Computed values

Crystal	Symmetry	Theory	Real part of the dielectric function at 633 nm	ε″(633 nm)
orthorhombic SnY	Cmcm	DFT-r2SCAN	8.4	14
rhombohedral Ga8Ni6Si	R-3	DFT-r2SCAN	4.5	18